Calculated properties

Crystal; Symmetry; Theory; Result
Cs3Ba2USe6; C2/m; r2SCAN+rVV10; "rms vibrational amplitude of U in the a direction at 298 K 0.091 angstrom; rms displacement u_rms of U along [010] at T = 298 K 0.090 angstrom; rms displacement of U along c at 298 K 0.099 angstrom; rms vibrational amplitude of Se in the a direction at 298 K 0.117 angstrom; rms displacement u_rms of Se along [010] at T = 298 K 0.117 angstrom; rms displacement of Se along c at 298 K 0.119 angstrom"
D024 Pd3Zr; -; r2SCAN; "rms displacement of Zr along c at 298 K 0.070 angstrom; root mean square atomic displacement (Zr, ⊥ c, 298 K) 0.067 angstrom; rms displacement of Pd along c at 298 K 0.070 angstrom; root mean square atomic displacement (Pd, ⊥ c, 298 K) 0.068 angstrom"
BaBiMgF7 (barium bismuth magnesium fluoride); P2_1/c; r2SCAN; "rms vibrational amplitude of Ba in the a direction at 298 K 0.121 angstrom; rms displacement u_rms of Ba along [010] at T = 298 K 0.098 angstrom; rms displacement of Ba along c at 298 K 0.116 angstrom; rms vibrational amplitude of Bi in the a direction at 298 K 0.099 angstrom; rms displacement u_rms of Bi along [010] at T = 298 K 0.087 angstrom; rms displacement of Bi along c at 298 K 0.099 angstrom"
olivine-type LuNaO4Si; -; r2SCAN; "rms vibrational amplitude of Na in the a direction at 298 K 0.110 angstrom; rms displacement u_rms of Na along [010] at T = 298 K 0.102 angstrom; rms displacement of Na along c at 298 K 0.096 angstrom; rms vibrational amplitude of Lu in the a direction at 298 K 0.061 angstrom; rms displacement u_rms of Lu along [010] at T = 298 K 0.065 angstrom; rms displacement of Lu along c at 298 K 0.066 angstrom"
Ca2ZrWO6 (calcium zirconium tungsten oxide); P2_1/c; r2SCAN+U; "rms vibrational amplitude of Ca in the a direction at 298 K 0.084 angstrom; rms displacement u_rms of Ca along [010] at T = 298 K 0.079 angstrom; rms displacement of Ca along c at 298 K 0.090 angstrom; rms vibrational amplitude of Zr in the a direction at 298 K 0.060 angstrom; rms displacement u_rms of Zr along [010] at T = 298 K 0.056 angstrom; rms displacement of Zr along c at 298 K 0.060 angstrom"
uklonskovite (NaMg(SO4)F·2H2O); -; r2SCAN; "rms vibrational amplitude of H in the a direction at 298 K 0.184 angstrom; rms displacement u_rms of H along [010] at T = 298 K 0.170 angstrom; rms displacement of H along c at 298 K 0.160 angstrom; rms vibrational amplitude of S in the a direction at 298 K 0.092 angstrom; rms displacement u_rms of S along [010] at T = 298 K 0.092 angstrom; rms displacement of S along c at 298 K 0.083 angstrom"
CuAl2Cr3Se8 (copper aluminum chromium selenide); R3m; r2SCAN; "rms displacement of Se along c at 298 K 0.081 angstrom; root mean square atomic displacement (Se, ⊥ c, 298 K) 0.082 angstrom"
AgZnFeF6 (silver zinc iron fluoride); P-31c; r2SCAN+U; "rms displacement of Ag along c at 298 K 0.118 angstrom; root mean square atomic displacement (Ag, ⊥ c, 298 K) 0.136 angstrom; rms displacement of Zn along c at 298 K 0.150 angstrom; root mean square atomic displacement (Zn, ⊥ c, 298 K) 0.105 angstrom; rms displacement of Fe along c at 298 K 0.134 angstrom; root mean square atomic displacement (Fe, ⊥ c, 298 K) 0.101 angstrom"
Ca2CdAs2 (calcium cadmium arsenide); Cmc2_1; r2SCAN+rVV10; "rms vibrational amplitude of Ca in the a direction at 298 K 0.101 angstrom; rms displacement u_rms of Ca along [010] at T = 298 K 0.112 angstrom; rms displacement of Ca along c at 298 K 0.126 angstrom; rms vibrational amplitude of Cd in the a direction at 298 K 0.093 angstrom; rms displacement u_rms of Cd along [010] at T = 298 K 0.106 angstrom; rms displacement of Cd along c at 298 K 0.115 angstrom"
LaAu2Si2; I4/mmm; r2SCAN; "rms displacement of La along c at 298 K 0.079 angstrom; root mean square atomic displacement (La, ⊥ c, 298 K) 0.077 angstrom; rms displacement of Au along c at 298 K 0.102 angstrom; root mean square atomic displacement (Au, ⊥ c, 298 K) 0.101 angstrom; rms displacement of Si along c at 298 K 0.080 angstrom; root mean square atomic displacement (Si, ⊥ c, 298 K) 0.088 angstrom"
La2BiInO7 (lanthanum bismuth indium oxide); Imma; r2SCAN; "rms vibrational amplitude of In in the a direction at 298 K 0.065 angstrom; rms displacement u_rms of In along [010] at T = 298 K 0.064 angstrom; rms displacement of In along c at 298 K 0.064 angstrom; rms vibrational amplitude of O in the a direction at 298 K 0.083 angstrom; rms displacement u_rms of O along [010] at T = 298 K 0.084 angstrom; rms displacement of O along c at 298 K 0.083 angstrom"
AlB2Fe2 MAB phase; -; r2SCAN; "rms vibrational amplitude of Fe in the a direction at 298 K 0.054 angstrom; rms displacement u_rms of Fe along [010] at T = 298 K 0.053 angstrom; rms displacement of Fe along c at 298 K 0.052 angstrom; rms vibrational amplitude of Al in the a direction at 298 K 0.068 angstrom; rms displacement u_rms of Al along [010] at T = 298 K 0.054 angstrom; rms displacement of Al along c at 298 K 0.068 angstrom"
alpha-zirconium oxide phosphate; C2/m; r2SCAN; "rms vibrational amplitude of Zr in the a direction at 298 K 0.065 angstrom; rms displacement u_rms of Zr along [010] at T = 298 K 0.065 angstrom; rms displacement of Zr along c at 298 K 0.070 angstrom; rms vibrational amplitude of P in the a direction at 298 K 0.072 angstrom; rms displacement u_rms of P along [010] at T = 298 K 0.064 angstrom; rms displacement of P along c at 298 K 0.069 angstrom"
KSrAsO4·8H2O; I4_1md; r2SCAN; "rms displacement of K along c at 298 K 0.152 angstrom; root mean square atomic displacement (K, ⊥ c, 298 K) 0.134 angstrom; rms displacement of Sr along c at 298 K 0.131 angstrom; root mean square atomic displacement (Sr, ⊥ c, 298 K) 0.109 angstrom; rms displacement of H along c at 298 K 0.190 angstrom; root mean square atomic displacement (H, ⊥ c, 298 K) 0.171 angstrom"
Cd2P3SbSn2; C2; r2SCAN+rVV10; "rms vibrational amplitude of Sb in the a direction at 298 K 0.115 angstrom; rms displacement u_rms of Sb along [010] at T = 298 K 0.107 angstrom; rms displacement of Sb along c at 298 K 0.111 angstrom; rms vibrational amplitude of P in the a direction at 298 K 0.106 angstrom; rms displacement u_rms of P along [010] at T = 298 K 0.106 angstrom; rms displacement of P along c at 298 K 0.106 angstrom"
Na2CuF4 (sodium copper fluoride); P2_1/c; r2SCAN; "rms vibrational amplitude of F in the a direction at 298 K 0.116 angstrom; rms displacement u_rms of F along [010] at T = 298 K 0.111 angstrom; rms displacement of F along c at 298 K 0.112 angstrom"
AuScSnS3 (gold scandium tin sulfide); Cmcm; r2SCAN; "rms vibrational amplitude of Au in the a direction at 298 K 0.136 angstrom; rms displacement u_rms of Au along [010] at T = 298 K 0.122 angstrom; rms displacement of Au along c at 298 K 0.093 angstrom; rms vibrational amplitude of Sc in the a direction at 298 K 0.104 angstrom; rms displacement u_rms of Sc along [010] at T = 298 K 0.137 angstrom; rms displacement of Sc along c at 298 K 0.106 angstrom"
C2CoN7Sr6; P2_12_12; r2SCAN; "rms vibrational amplitude of Sr in the a direction at 298 K 0.091 angstrom; rms displacement u_rms of Sr along [010] at T = 298 K 0.092 angstrom; rms displacement of Sr along c at 298 K 0.095 angstrom; rms vibrational amplitude of Co in the a direction at 298 K 0.081 angstrom; rms displacement u_rms of Co along [010] at T = 298 K 0.086 angstrom; rms displacement of Co along c at 298 K 0.085 angstrom"
Gd4GeO8; Pnma; r2SCAN; "rms vibrational amplitude of O in the a direction at 298 K 0.101 angstrom; rms displacement u_rms of O along [010] at T = 298 K 0.085 angstrom; rms displacement of O along c at 298 K 0.086 angstrom"
Rb3K3SrI8 (rubidium potassium strontium iodide); R-3m; r2SCAN+rVV10; "rms displacement of Rb along c at 298 K 0.176 angstrom; root mean square atomic displacement (Rb, ⊥ c, 298 K) 0.205 angstrom; rms displacement of K along c at 298 K 0.209 angstrom; root mean square atomic displacement (K, ⊥ c, 298 K) 0.189 angstrom; rms displacement of Sr along c at 298 K 0.176 angstrom; root mean square atomic displacement (Sr, ⊥ c, 298 K) 0.178 angstrom"
CrP3O9 (chromium metaphosphate); P2_1/c; r2SCAN+U; "rms vibrational amplitude of Cr in the a direction at 298 K 0.067 angstrom; rms displacement u_rms of Cr along [010] at T = 298 K 0.072 angstrom; rms displacement of Cr along c at 298 K 0.068 angstrom; rms vibrational amplitude of P in the a direction at 298 K 0.082 angstrom; rms displacement u_rms of P along [010] at T = 298 K 0.078 angstrom; rms displacement of P along c at 298 K 0.076 angstrom"
MgMn2GaO6 (magnesium manganese gallium oxide); P1; r2SCAN+U; "rms vibrational amplitude of Mg in the a direction at 298 K 0.068 angstrom; rms displacement u_rms of Mg along [010] at T = 298 K 0.067 angstrom; rms displacement of Mg along c at 298 K 0.070 angstrom; rms vibrational amplitude of Mn in the a direction at 298 K 0.055 angstrom; rms displacement u_rms of Mn along [010] at T = 298 K 0.056 angstrom; rms displacement of Mn along c at 298 K 0.057 angstrom"
Ba2CaSe3 (barium calcium selenide); P-3m1; r2SCAN+rVV10; "rms displacement of Ba along c at 298 K 0.101 angstrom; root mean square atomic displacement (Ba, ⊥ c, 298 K) 0.097 angstrom; rms displacement of Ca along c at 298 K 0.100 angstrom; root mean square atomic displacement (Ca, ⊥ c, 298 K) 0.107 angstrom; rms displacement of Se along c at 298 K 0.100 angstrom; root mean square atomic displacement (Se, ⊥ c, 298 K) 0.100 angstrom"
AgGeInS4; I-4; r2SCAN+rVV10; "rms displacement of S along c at 298 K 0.139 angstrom; root mean square atomic displacement (S, ⊥ c, 298 K) 0.123 angstrom"
Mg3HgO4 (magnesium mercury oxide); Pmn2_1; r2SCAN; "rms vibrational amplitude of Mg in the a direction at 298 K 0.082 angstrom; rms displacement u_rms of Mg along [010] at T = 298 K 0.082 angstrom; rms displacement of Mg along c at 298 K 0.087 angstrom; rms vibrational amplitude of Hg in the a direction at 298 K 0.105 angstrom; rms displacement u_rms of Hg along [010] at T = 298 K 0.107 angstrom; rms displacement of Hg along c at 298 K 0.103 angstrom"
Ag3Cu3P2S8; P1; r2SCAN; "rms vibrational amplitude of Ag in the a direction at 298 K 0.146 angstrom; rms displacement u_rms of Ag along [010] at T = 298 K 0.177 angstrom; rms displacement of Ag along c at 298 K 0.176 angstrom; rms vibrational amplitude of Cu in the a direction at 298 K 0.127 angstrom; rms displacement u_rms of Cu along [010] at T = 298 K 0.141 angstrom; rms displacement of Cu along c at 298 K 0.135 angstrom"
BaNd2ZnO5 (barium neodymium zinc oxide); I4/mcm; r2SCAN; "rms displacement of O along c at 298 K 0.088 angstrom; root mean square atomic displacement (O, ⊥ c, 298 K) 0.094 angstrom"
La4N2SeTe2; C2/m; r2SCAN+rVV10; "rms vibrational amplitude of Te in the a direction at 298 K 0.103 angstrom; rms displacement u_rms of Te along [010] at T = 298 K 0.101 angstrom; rms displacement of Te along c at 298 K 0.101 angstrom; rms vibrational amplitude of Se in the a direction at 298 K 0.088 angstrom; rms displacement u_rms of Se along [010] at T = 298 K 0.088 angstrom; rms displacement of Se along c at 298 K 0.094 angstrom"
CsDyS2 (cesium dysprosium sulfide); P6_3/mmc; r2SCAN+rVV10; "rms displacement of Cs along c at 298 K 0.110 angstrom; root mean square atomic displacement (Cs, ⊥ c, 298 K) 0.123 angstrom; rms displacement of Dy along c at 298 K 0.091 angstrom; root mean square atomic displacement (Dy, ⊥ c, 298 K) 0.083 angstrom; rms displacement of S along c at 298 K 0.092 angstrom; root mean square atomic displacement (S, ⊥ c, 298 K) 0.092 angstrom"
Ba2Sr2Fe4O11; Cmmm; r2SCAN+U; "rms vibrational amplitude of Ba in the a direction at 298 K 0.069 angstrom; rms displacement u_rms of Ba along [010] at T = 298 K 0.077 angstrom; rms displacement of Ba along c at 298 K 0.070 angstrom; rms vibrational amplitude of Sr in the a direction at 298 K 0.074 angstrom; rms displacement u_rms of Sr along [010] at T = 298 K 0.074 angstrom; rms displacement of Sr along c at 298 K 0.074 angstrom"
Nb4O5 (niobium oxide); P4_2/nmc; r2SCAN; "rms displacement of Nb along c at 298 K 0.051 angstrom; root mean square atomic displacement (Nb, ⊥ c, 298 K) 0.049 angstrom; rms displacement of O along c at 298 K 0.064 angstrom; root mean square atomic displacement (O, ⊥ c, 298 K) 0.065 angstrom"
chalcopyrite zinc tin phosphide; -; r2SCAN; "rms displacement of Zn along c at 298 K 0.100 angstrom; root mean square atomic displacement (Zn, ⊥ c, 298 K) 0.100 angstrom; rms displacement of Sn along c at 298 K 0.086 angstrom; root mean square atomic displacement (Sn, ⊥ c, 298 K) 0.087 angstrom; rms displacement of P along c at 298 K 0.087 angstrom; root mean square atomic displacement (P, ⊥ c, 298 K) 0.087 angstrom"